{"compound": "diamond cubic silicon", "system": "Os at an interstitial site (Osᵢ), charge +1, spin 1/2, about D2d symmetry, nucleus: Os with 10 Si at 2.45 to 2.75 Å, part of the defect and with the most spin", "method": "PBEsol on HSE06 geometries", "remark": "transition-metal guests' couplings missed their lab check; sensitive to the k-mesh; much of the isotropic part may be the PAW potential's error; the PAW potential made test molecules' isotropic parts too large; the orbital term is left out, and may be large; the isotropic part lacks core polarization", "A_iso(¹⁸⁹Os) [MHz]": -50.8}